Calculated properties

[DFT-r2SCAN] ordered Ge0.75Si0.25 (space group P3m1), (11-20)-oriented surface, 12.0 Å film, hydrogen-capped: electron affinity χ = 3.46 eV
[DFT-PBEsol] SiGeCO6 (space group P2): theoretical bandgap energy = 4.18 eV
[AM05] Ga2BiSbTe6, sheet (remark: doubtful): IP = 5.02 eV
[DFT-PBE] Cd3Se2Te (space group P3m1), (11-20)-oriented surface, 6.7 Å film: surface energy per unit area = 0.25 J/m^2